DFT results

With G0W0 from r2SCAN, we obtain for strontium silicofluoride (Fm-3m, no. 225) a calculated minimum direct gap minus fundamental gap from G0W0, excluding exciton binding of 0.00 eV. Calculations on Na4Zr2Si3O12 (R-3c) with G0W0 from r2SCAN yield a calculated minimum direct gap minus fundamental gap from G0W0, excluding exciton binding of 0.00 eV. Calculations on rutile (titanium(IV) oxide) with G0W0 from r2SCAN yield a calculated minimum direct gap minus fundamental gap from G0W0, excluding exciton binding of 0.00 eV. Calculations on ZnLiKS2 (I-4m2, no. 119) with G0W0 from r2SCAN yield a calculated minimum direct gap minus fundamental gap from G0W0, excluding exciton binding of 0.05 eV. With G0W0 from r2SCAN, we obtain for gallium metaphosphate (P-6c2, no. 188) a calculated minimum direct gap minus fundamental gap from G0W0, excluding exciton binding of 0.29 eV. Calculations on BaSi5PN9 (Cm, no. 8) with G0W0 from r2SCAN yield a calculated minimum direct gap minus fundamental gap from G0W0, excluding exciton binding of 0.27 eV. With G0W0 from r2SCAN, we obtain for π-lutetium orthoborate a calculated minimum direct gap minus fundamental gap from G0W0, excluding exciton binding of 0.10 eV. With G0W0 from r2SCAN, we obtain for Rb2SiS3 (C2/m, no. 12) a calculated minimum direct gap minus fundamental gap from G0W0, excluding exciton binding of 0.09 eV.